{"compound": "MnIr2Al3", "space_group": "P4/mmm", "method": "r²SCAN+rVV10", "cell volume per atom [Å3/atom]": 13}
{"compound": "barium zirconate", "space_group": "R-3c, #167", "system": "Sb(Zr) defect, 1/6 substitution", "method": "DFT-r2SCAN", "unit-cell parameter a [Å]": 5.956, "lattice parameter c [Å]": 14.59, "mean distance between the dopant and its 6 nearest neighbours [Å]": 2.132, "ΔV_atom/V_atom [%]": 0.542}
{"compound": "Fe3AuO", "space_group": "Cmcm, #63", "method": "DFT-PBEsol", "N(E) within ~0.4 eV of EF [states/eV per atom]": 0.700, "spin polarization near EF [%]": -46.30, "largest single-site spin moment (m_max) [μ_B]": 2.824}
{"compound": "VWMoMn", "space_group": "F-43m, #216", "system": "Sb(V) defect, 1/8 substitution", "method": "WC", "remark": "doubtful: the moment doesn't fit the electron count, so bands are partly filled on this k-mesh", "theoretical energy gap between occupied and unoccupied states [eV]": 0.000}
{"compound": "Ni6SiS2", "space_group": "I4mm", "system": "Ga substituting for Si, 1 in 4", "method": "DFT-r2SCAN", "N(E) within ~0.4 eV of EF [states/eV per atom]": 0.603}
{"compound": "Ti2CSb", "space_group": "R-3m, #166", "system": "(11-20) surface plane, d_slab = 4.8 Å", "method": "PBEsol+DMFT", "largest persistent d-electron local moment in the paramagnet [μ_B]": 0.252, "maximum instantaneous local moment of a d shell [μ_B]": 1.604, "quasiparticle mass renormalization": 1.216}
{"compound": "In3GaAsSb3", "space_group": "R3m, #160", "method": "DFT-HSE06", "remark": "doubtful: it includes the strain energy of another functional's geometry", "enthalpy of formation [eV per atom]": -0.2}
{"compound": "La2ZnSi", "space_group": "P21/m, #11", "system": "(010) surface plane, d_slab = 10.3 Å", "method": "DFT-r2SCAN", "surface formation energy [J/m2]": 1.0}
{"compound": "Ag4Cu3", "space_group": "R-3m, #166", "system": "N(i)^{0} defect, 28-atom supercell, Cu-rich conditions", "method": "DFT (LDA)", "remark": "doubtful: it includes the strain energy of another functional's geometry", "E_form [eV]": -0.1}
{"compound": "MgCd2Se2Te", "space_group": "P3m1", "method": "HSEsol", "theoretical lowest direct bandgap [eV]": 1.162}
{"compound": "CsFeF4", "space_group": "P4/nmm, #129", "system": "Rb(Cs) defect (site 2 of 2), 1/4 substitution", "method": "PBEsol+DMFT", "remark": "not the ground state", "largest persistent d-electron local moment in the paramagnet [μ_B]": 4.800, "maximum instantaneous local moment of a d shell [μ_B]": 4.818}
{"compound": "Zr6FeSb2", "space_group": "P31m, #157", "system": "Ta(Zr) defect (14-fold site), 1/18 substitution", "method": "DFT-r2SCAN", "unit-cell parameter a [Å]": 7.784, "lattice parameter c [Å]": 3.612, "mean distance between the dopant and its 2 nearest neighbours [Å]": 2.451, "ΔV_atom/V_atom [%]": -0.921}
{"compound": "GaAl5P5As", "space_group": "P3m1, #156", "system": "Zn(Al) defect (site 4 of 5), 1/20 substitution", "method": "BEEF-vdW", "remark": "doubtful", "net spin magnetic moment per cell [μ_B]": 0.443, "largest single-site spin moment (m_max) [μ_B]": 0.032}
{"compound": "Zr5BN4", "space_group": "I4/m", "system": "neutral N vacancy, 30-atom cell, from the pure elements", "method": "DFT-PBEsol", "E_form [eV]": 3.4}
{"compound": "NaTl2AlF6", "space_group": "Fm-3m, #225", "system": "(110) surface plane, d_slab = 11.7 Å", "method": "vdW-DF3-opt2", "E_vac − E_CBM [eV]": 3.0}
{"compound": "YAsS4", "space_group": "P-1, #2", "system": "2D slab, 2-layer stack", "method": "r²SCAN+D3(BJ)", "cleaving energy [J/m2]": 0.3}
{"compound": "Ti4WAl2C3", "space_group": "R3m", "system": "neutral Ti vacancy (site 1 of 4), 40-atom cell, from the pure elements", "method": "r²SCAN+SOC", "E_form [eV]": 6.4}
{"compound": "RbNaCuAs", "space_group": "P21/m", "method": "DFT-r2SCAN", "unit-cell parameter a [Å]": 6.407, "unit cell dimension b [Å]": 5.348, "lattice parameter c [Å]": 6.537}
{"compound": "CaCl2-type platinum dioxide", "system": "(100) surface plane, d_slab = 6.7 Å", "method": "DFT-HSE06", "remark": "doubtful: it includes the strain energy of another functional's geometry", "surface formation energy [J/m2]": 2.2}
{"compound": "ordered GaAs0.8Sb0.2", "space_group": "I-4, #82", "system": "Sb(i)^{0} defect, supercell of 40 atoms", "method": "DFT-r2SCAN", "displacement d_max of the most displaced host atom [Å]": 1.512}
{"compound": "Y2CS", "space_group": "R-3m, #166", "system": "S(i)^{0} defect, supercell of 28 atoms", "method": "optB88-vdW", "theoretical widest DOS gap near the Fermi level EF [eV]": 0.315, "theoretical energy gap between occupied and unoccupied states [eV]": 0.315}
{"compound": "Na3CoO2", "space_group": "P42/mnm, #136", "system": "(100) surface plane, d_slab = 9.3 Å", "method": "DFT-r2SCAN", "remark": "doubtful: the cells may be in different spin or electronic states, so their differences needn't come from the stated change", "surface formation energy [J/m2]": 0.5}
{"compound": "Mg2Cd2S3Te", "space_group": "P3m1", "system": "(11-20) surface, 4.2 Å film", "method": "sX-LDA", "valence band maximum below the vacuum level [eV]": 6.6}
{"compound": "La2Ag3Cu2", "space_group": "C2/m", "system": "Au substituting for Ag (11-fold site), 1 in 12", "method": "r²SCAN+SOC", "remark": "doubtful: it includes the strain energy of another functional's geometry", "substitution energy E_sub [eV]": -0.9}